{"formula": "MgCdS2", "sg": "I-42d", "xc": "DFT (r2SCAN)", "formation energy per atom [eV atom⁻¹]": -1.23}
{"formula": "tantalum molybdenum nitride (Ta7MoN8)", "sg": "No. 187", "xc": "DFT-PBEsol", "formation energy per atom [eV atom⁻¹]": -1.24}
{"formula": "MgHf2ZnAl8 intermetallic", "sg": "No. 47", "xc": "DFT (r2SCAN)", "formation energy per atom [eV atom⁻¹]": -0.26}
{"formula": "TaNb2Ni9 intermetallic", "sg": "No. 139", "xc": "DFT (r2SCAN)", "formation energy per atom [eV atom⁻¹]": -0.30}